First-principles data

With ωB97M-V/C-PCM//B3LYP-D4, we obtain for the aqueous oxidation of the Si-Si bond of SiH2(OH)-SiH3 (a cluster model of silicon) by peracetic acid with HF (3 further explicit waters, etchant at 1 mol/L, its parts already together, multistep oxidation) (remark: this method missed its lab check) a ΔG of the reactant complex vs. separated reactants (25 °C) of 35.7 kJ/mol, a ΔG_TS1 referenced to the separate reactants (Si–O bond making and H transfer, T = 25 °C) of 69.1 kJ/mol, a ΔG(separated reactants → intermediate adduct) at 25 °C of 66.8 kJ/mol, a Gibbs free energy of TS2 (Si–O bond formation, Si–Si and O–O bond cleavage, 3 H transfers) relative to the separated reactants at 25 °C of 90.3 kJ/mol and a Gibbs free energy of the product complex relative to the separated reactants at 25 °C of -520.9 kJ/mol.

Calculations on a free-standing HfO2 slab (parent phase: polar orthorhombic Pca21, orientation: (011), cation layers: 8) (P ∥ c, NH2⁻(ads) on the P+ face and H⁺(ads) on the P− face, 1 of each per 37 Å² cell) with PBEsol on r²SCAN+rVV10 geometries (remark: not checked against measurements; the bare film is only metastable) yield an E_ads per charge pair put on the faces of the bare film by taking up NH3 (negative if favourable) of -2.191 eV.

With r2SCAN, we obtain for an In atom (bonded to 5 O at 2.07 to 2.40 Å) in amorphous InGaO_x (In/Ga = 1/2) (melt-quench model no. 7, without defects) (remark: such values missed their lab check, which had only other elements; a learned potential made the glass) a QCC C_Q for In-115 of -318 MHz and an EFG asymmetry parameter η of 0.47.

With HSE06//r²SCAN+rVV10, we obtain for a single palladium adatom supported on monolayer SnS2 in the 1T phase (remark: the same calculation in r2SCAN+rVV10 missed its lab check on barriers) an adatom migration barrier for hopping in the most favourable direction of 0.906 eV.

With r2SCAN, we obtain for the 12 O atoms (those within 4 Å of the defect) at an O vacancy (charge +2; the missing O was bonded to 4 Zn; nearest metals Zn at 1.9 Å, Zn at 2.1 Å, Zn at 2.4 Å, Zn at 2.9 Å and Zn at 2.9 Å) in amorphous InZnO_x (In/Zn = 1/3) (remark: not checked against measurements; a learned potential made the glass; without the cell's charged background, about 0.2 eV higher per unit of positive charge) an average O 1s XPS binding-energy shift (initial-state approximation, referenced to the same atoms without the defect) of 0.16 eV.

Calculations on the reaction OH* + N2H4 → NHNH2* + H2O (surface group's replacement) on hydroxylated hexagonal La2O3(0001) (10.0 OH nm⁻²) (periodic surface cell, 1.20 nm²) with transition-state theory on rev-vdW-DF2//r²SCAN+rVV10 (remark: not checked against measurements; the barrier may be largely the molecule's release from another site; the products lie above the transition state; the saddle may be that of another motion) yield a log10 of the rate constant in s⁻¹ from the adsorbed state at 300 °C of 3.4 and a log10 of the rate constant in s⁻¹ from the adsorbed state at 400 °C of 4.7.

Calculations on substitutional Ta on the Nb site in NbC (columbium carbide) (Fm-3m) with r2SCAN (remark: not checked against measurements) yield a Ta impurity formation energy, referenced to bulk Ta and bulk Nb of -0.13 eV.

With r2SCAN, we obtain for a free-standing 1.33 nm diameter [010] nanowire of IrSi (Pnma) (32 atoms per repeat, as Ir16Si16) a N_broken/N_bulk for bonds no longer than 2.89 Å in the ideal cut of 17 % and a proportion of under-coordinated atoms in the unrelaxed, as-cut geometry of 56 %.

Calculations on CH3OH* → CH3O* + H* on Ir(111) already carrying 7.8 × 10¹⁴ CO/cm² (cell cross-section 1.03 nm^2) with rev-vdW-DF2 (remark: this method missed its lab check on clean surfaces' barriers; the layer rearranges into a higher form than its reference, and a lower one may exist) yield an ETS − EIS, with the adsorbed reactant as initial state of 0.76 eV, an Ea of the reverse step, with the products adsorbed apart as the reference of 0.57 eV, a transition-state level on the energy profile, with the gas-phase reactant as zero of 0.36 eV and a transition-state energy relative to that on the clean surface, both referenced to the gas phase of 0.36 eV.

Calculations on Ge (Fd-3m) with V on 1.56% of the Ge sites (6.8×10²⁰ cm⁻³) (periodic array of neutral dopants, at the undoped r2SCAN lattice, site symmetry -43m) with r2SCAN (remark: not checked against measurements) yield a ⟨dNN⟩ around V of 2.466 Å, a shift of V away from its nominal lattice site of 0.00 Å, a magnetic moment per dopant atom of 2.13 Bohr magnetons and an average nearest-neighbor distance of the replaced atom in the undoped crystal of 2.458 Å.

With RPBE//r²SCAN+rVV10, we obtain for the ligand transfer F* + Al(C2H5)3 → C2H5* + AlF(C2H5)2, which hands C2H5 to a top Hf atom (originally bonded to 6 F) on HfF4(100) (1.52 nm^2 surface supercell) (remark: r2SCAN+rVV10 missed its lab check on barriers; a higher saddle may lie on the way) an activation energy from the adsorbed state of 0.13 eV, a saddle-point energy relative to the separated reactants of 0.34 eV, a transition-state energy relative to the adsorbed products of 0.51 eV and an overall barrier including desorption (largest rise from any state to a later one) of 0.50 eV.

Calculations on single Cs atom on freestanding monolayer 1H-TaS2 with an O_S substitutional defect in the upper face (at the top of the penetration barrier) with rev-vdW-DF2 yield a h above the central plane of the sheet of -0.16 Å, a Cs Bader charge of 0.68 e, a local magnetic moment on the Cs atom from Hirshfeld partitioning of 0.00 Bohr magnetons, a spin moment of the whole cell (N↑ − N↓) of 0.0 Bohr magnetons, a shortest Cs–O interatomic distance of 2.67 Å and a shortest Cs–S interatomic distance of 2.91 Å.